First-principles data

crystal; space group; system; functional; out-of-plane strain normal to (001) [%]
Re₂MoO₉; P4/mmm, No. 123; -1.2% biaxial strain in the (001) plane; PBE; 0.203
Cr₂ZrCN₂; I4mm, No. 107; -1.2% biaxial strain in the (001) plane; r2SCAN; 0.501
Zn₂SSe; P4̄m2, No. 115; -1.6% biaxial strain in the (001) plane; PBEsol; 1.885
CoNiCu₂; P4mm, No. 99; -3.6% biaxial strain in the (001) plane; LDA; 4.631
WTiO₄; I4̄m2, No. 119; +1% biaxial strain in the (001) plane; PBE; -0.351
Hf₃TiN₄; I4/mmm, No. 139; +1.2% biaxial strain in the (001) plane; PBE; -0.474
Th₃Ge₂; P4/mbm, No. 127; -0.75% biaxial strain in the (001) plane; r2SCAN; 0.679
CoNi; P4/mmm, No. 123; -0.75% biaxial strain in the (001) plane; PBEsol; 0.882
cobalt distannide; I4/mcm, No. 140; +3% biaxial strain in the (001) plane; PBEsol; -1.641
NaAlSi; P4/nmm, No. 129; +1.5% biaxial strain in the (001) plane; PBEsol; -0.887
CrN; I4/mmm; -1% biaxial strain in the (001) plane; PBEsol; 0.286
rutile vanadium dioxide; P4₂/mnm, No. 136; +1.6% biaxial strain in the (001) plane; PBEsol; -1.135
Ba₂SnTiO₆; P4/mmm, No. 123; -3% biaxial strain in the (001) plane; PBE; 2.261
Ge₅SiN₈; I4̄, No. 82; -2.4% biaxial strain in the (001) plane; PBEsol; 2.802
In₂GaAlN₄; I4̄, No. 82; -1.5% biaxial strain in the (001) plane; PBEsol; 1.847
TaNbRu2; P4/mmm; +0.8% biaxial strain in the (001) plane; PBEsol; -0.999
Sr₂ZrRuO₆; I4/m, No. 87; -1% biaxial strain in the (001) plane; PBEsol; 0.595
Fe₅Co₄Pd; P4/mmm, No. 123; -2% biaxial strain in the (001) plane; PBE; 2.743
Al₂GaBAs₄; P4̄2m, No. 111; +2.4% biaxial strain in the (001) plane; PBEsol; -2.121
Y₂Sc₂InN₅; I4/mmm, No. 139; -0.8% biaxial strain in the (001) plane; PBEsol; 0.502
LaPd₂Si₂; I4/mmm, No. 139; +0.75% biaxial strain in the (001) plane; PBE; -0.754
tetragonal pentatantalum trisilicide; -; +1.6% biaxial strain in the (001) plane; PBEsol; -1.180
Ag₃Al₅; P4/mmm, No. 123; +1% biaxial strain in the (001) plane; r2SCAN; -0.644
GeSi₅; I4̄m2, No. 119; -0.75% biaxial strain in the (001) plane; PBE; 0.553